Y12BiTa3O28 (#3), (10-1) facet by r2SCAN meta-GGA => surface energy 1.0 J/m2